DFT-r2SCAN gives CuAu-ordered Ga2AsP (space group P-4m2, #115) (remark: signs depend on the cell's orientation) a piezoelectric stress coefficient (e15) of -0.20 C/m² and a piezoelectric stress coefficient (e31) of -0.19 C/m².

DFT-r2SCAN gives cesium cadmium phosphate (space group P2_1, #4) (remark: signs depend on the cell's orientation) a piezoelectric stress coefficient (e34) of 0.12 C/m² and a piezoelectric stress coefficient (e36) of 0.08 C/m².

DFT-r2SCAN gives kesterite Ag2ZnGeS4 (remark: signs depend on the cell's orientation) a piezoelectric stress coefficient (e14) of 0.36 C/m², a piezoelectric stress coefficient (e15) of -0.03 C/m², a piezoelectric stress coefficient (e31) of -0.03 C/m² and a piezoelectric stress coefficient (e36) of 0.15 C/m².

DFT-r2SCAN gives Mg2ScSbO6 (space group R3, #146) (remark: signs depend on the cell's orientation) a piezoelectric stress coefficient (e11) of -0.08 C/m², a piezoelectric stress coefficient (e14) of 0.03 C/m², a piezoelectric stress coefficient (e15) of 0.19 C/m², a piezoelectric stress coefficient (e22) of 0.17 C/m², a piezoelectric stress coefficient (e31) of -0.33 C/m² and a piezoelectric stress coefficient (e33) of -0.03 C/m².

DFT-r2SCAN predicts that La3(TeO6)(BO3) (space group P6_3, #173) (remark: signs depend on the cell's orientation) has a piezoelectric stress coefficient (e14) of -0.11 C/m², a piezoelectric stress coefficient (e15) of 0.16 C/m², a piezoelectric stress coefficient (e31) of -0.11 C/m² and a piezoelectric stress coefficient (e33) of -0.17 C/m².

r²SCAN+rVV10 and r²SCAN gives Ba2MgAsP (space group Cmc2_1, #36) (remark: signs depend on the cell's orientation) a piezoelectric stress coefficient (e15) of -0.02 C/m², a piezoelectric stress coefficient (e24) of -0.38 C/m², a piezoelectric stress coefficient (e31) of 0.09 C/m², a piezoelectric stress coefficient (e32) of -0.32 C/m² and a piezoelectric stress coefficient (e33) of 0.32 C/m².

DFT-r2SCAN predicts that HP-bismuth oxide (space group P31c, #159) (remark: signs depend on the cell's orientation) has a piezoelectric stress coefficient (e11) of 0.52 C/m², a piezoelectric stress coefficient (e15) of -0.95 C/m², a piezoelectric stress coefficient (e31) of -0.82 C/m² and a piezoelectric stress coefficient (e33) of 1.44 C/m².

DFT-r2SCAN predicts that Nb2Co2GaSb (space group I-42d, #122) (remark: signs depend on the cell's orientation) has a piezoelectric stress coefficient (e14) of 1.00 C/m² and a piezoelectric stress coefficient (e36) of 1.03 C/m².

DFT-r2SCAN predicts that MgAlON (space group Pca21) (remark: signs depend on the cell's orientation) has a piezoelectric stress coefficient (e15) of 0.41 C/m², a piezoelectric stress coefficient (e24) of 0.44 C/m², a piezoelectric stress coefficient (e31) of 0.67 C/m², a piezoelectric stress coefficient (e32) of 0.69 C/m² and a piezoelectric stress coefficient (e33) of -1.59 C/m².

r²SCAN+rVV10 and r²SCAN predicts that AuIn5Te8 (space group C2, #5) (remark: signs depend on the cell's orientation) has a piezoelectric stress coefficient (e14) of -0.04 C/m², a piezoelectric stress coefficient (e16) of -0.15 C/m², a piezoelectric stress coefficient (e21) of -0.18 C/m², a piezoelectric stress coefficient (e22) of 0.03 C/m², a piezoelectric stress coefficient (e23) of 0.18 C/m² and a piezoelectric stress coefficient (e25) of -0.02 C/m².

r²SCAN+rVV10 and HSE06 gives La3MnGaSe7 (space group P63) (remark: signs depend on the cell's orientation) a piezoelectric stress coefficient (e14) of -0.05 C/m², a piezoelectric stress coefficient (e15) of 0.13 C/m², a piezoelectric stress coefficient (e31) of 0.35 C/m² and a piezoelectric stress coefficient (e33) of -1.60 C/m².

DFT-r2SCAN gives Ca2GeSiN4 (space group I-4, #82) (remark: signs depend on the cell's orientation) a piezoelectric stress coefficient (e14) of 0.55 C/m², a piezoelectric stress coefficient (e15) of 0.09 C/m², a piezoelectric stress coefficient (e31) of 0.13 C/m² and a piezoelectric stress coefficient (e36) of 3.04 C/m².